First-principles data

Task: estimate the HSE06 ΔSCF on r2SCAN+rVV10 geometries result for a C atom (bonded to 3 H and N; one of 2 alike) of intact adsorbed AlH3(NEtMe2) on OH-terminated α-cristobalite SiO2(101) bearing 4.9 single Si–OH groups per square nanometer (coverage 0.61 per nm²) (remark: not checked against measurements).
Answer: core-level C 1s binding-energy shift (relative to C bonded to 3 H and N in gaseous AlH3(NEtMe2)) -0.34 eV